Simulation summary

According to DD-RSH-CAM, Si substituting for S in stibnite (Sb2S3) (substitutional on Wyckoff letter c (multiplicity 4), antimony coordination number 3, mean neighbour distance 2.75 Å) has a shortest Si–S bond length, q = +4 of 2.14 angstrom, a Si off-site displacement, q = +4 of 2.36 angstrom, a shortest Si–S bond length, q = 0 of 2.25 angstrom, a Si off-site displacement, q = 0 of 0.67 angstrom, a shortest Si–Sb bond length, q = -2 of 2.64 angstrom and a Si off-site displacement, q = -2 of 0.25 angstrom.
At the HSE level, Si substituting for S in zinc-blende ZnS shows a shortest Si–S bond length, q = +4 of 2.26 angstrom, a Si off-site displacement, q = +4 of 2.01 angstrom, a shortest Si–S bond length, q = +2 of 2.28 angstrom, a Si off-site displacement, q = +2 of 1.47 angstrom, a shortest Si–Zn bond length, q = +1 of 2.54 angstrom and a Si off-site displacement, q = +1 of 0.01 angstrom.